First-principles data

Task: estimate the r2SCAN result for YCuAsP (space group P4/nmm, no. 129).
Answer: mass density 6.04 g/cm^3, E$_{coh}$ 4.56 eV atom⁻¹ and DOS at the Fermi level 0.177 per eV per atom

Task: estimate the r2SCAN result for Ti$_{2}$C (dititanium carbide) (space group Fd$\bar{3}$m, no. 227).
Answer: mass density 4.47 g/cm^3, E$_{coh}$ 6.41 eV atom⁻¹ and DOS at the Fermi level 0.38 per eV per atom

Q: What does r2SCAN give for GaNbO4 (space group P21212)?
A: The mass density is 5.84 g/cm^3 and the E$_{coh}$ is 5.94 eV atom⁻¹.

Q: What does r2SCAN+rVV10 give for rucklidgeite (PbBi2Te4) (space group R-3m)?
A: The mass density is 7.64 g/cm^3, the energy above the convex hull of competing phases is 7 meV/atom and the E$_{coh}$ is 2.93 eV atom⁻¹.
As measured, it has a density of 7.92 g/cm³ (trigonal).